DFT results

Crystal & Symmetry & Functional & Crystallographic density D_x [g/cm^3] & Decomposition energy (negative if stable) [meV per atom] & Cohesive energy E_c [eV atom⁻¹] & DOS at the Fermi level [per eV per atom] \\
\hline
ZnMo8O10 & I41md, #109 & r²SCAN+rVV10 & 7.71 & -17 & 5.85 & 0.10 \\